Calculated properties

DFT-r2SCAN run on LiYPb (space group P-6m2) finished: intrinsic resistivity at 300 K = 66.9 μΩ·cm
r²SCAN+rVV10 run on double perovskite Cs2AgAsCl6 finished: effective hole mass mh* along the direction of largest mass = 0.42 m₀, energy separation between the highest and second-highest valence bands at the VBM k-point = 1.04 eV, smallest splitting between the lowest and next conduction bands near the conduction band minimum = 2.05 eV, closest approach in energy of the top valence band to the next lower band around the VBM = 0.94 eV, max(me*, mh*) over all directions = 0.42 m₀, maximum DOS mass md* of the two carrier types = 1.12 m₀
DFT-r2SCAN run on AuPbSn (space group R3m, No. 160) finished: average volume per atom = 27.5 Å^3/atom
r²SCAN+rVV10 run on beta-TeO2 (space group Pbca) finished: ΔEf = -1.11 eV/atom [experimental value: formation enthalpy -77.1 kcal/mol (tellurite)]
r²SCAN+rVV10, for the best-conducting or the mean polarisation run on YNiSb2 (space group P4/nmm, No. 129) finished: lowest plasmon energy for the electric field along the most conductive direction or averaged over directions = 16.38 eV
a learned potential run on Sc3Ir3SnP2 (space group P-62m, No. 189), pair: P Sn finished: lowest antisite-pair formation energy from a machine-learning interatomic potential = 0.88 eV, ML-potential energy of the most stable other small-cell ordering relative to this one = 81 meV per atom
DFT-r2SCAN run on ordered GeAs0.5P1.5 (space group Pnma, No. 62) finished: average volume per atom = 23.2 Å^3/atom
r²SCAN+rVV10 run on La2ON (space group R-3m, No. 166) finished: average volume per atom = 17.6 Å^3/atom
r²SCAN+rVV10 run on LaBr4O2(ClO2) (space group P1) finished: total (electronic + ionic) dielectric constant = 11.0
r²SCAN, averaged at 300 K run on LaAgTiO4 (space group P4/nmm, No. 129) finished: mean hole effective mass mh* = 1.52 m₀
DFT-HSE06 run on BaLaAgTe3 (space group Cmcm) finished: computed band gap Eg = 1.61 eV
DFT-HSE06 run on cubic CsCaBr3 finished: computed min. direct gap = 5.96 eV